Q: What does r2SCAN give for an O vacancy near the interface of amorphous HfO2 on amorphous InGaZn4O7 (6.6 Å into the amorphous InGaZn4O7 from interface 2, at a site bonded to 1 Ga + 1 In + 2 Zn) (remark: one site in one model; one charge is only metastable; the glass itself may hold the carrier; a lower structure may be missing; the same calculation in HSE06 missed its lab check)?
A: The Fermi level above the amorphous InGaZn4O7 VBM at which charge states +2 and +1 have equal formation energy is 2.19 eV and the Fermi level above the amorphous InGaZn4O7 VBM at which charge states +2 and 0 have equal formation energy is 1.63 eV.

Q: What does HSE06 give for missing O atom with 2 H atoms added, near the boundary of amorphous Al2O3 on amorphous InGaZn4O7 (in the amorphous Al2O3, 0.2 Å away from interface 1) (remark: one site in one model; the passivant doesn't stay bonded at the defect; a nearby site is lower; a lower state of another sort isn't counted; its depth differs with its charge; this method missed its lab check)?
A: The Fermi level above the amorphous InGaZn4O7 VBM at which charge states +4 and +2 have equal formation energy is 1.51 eV.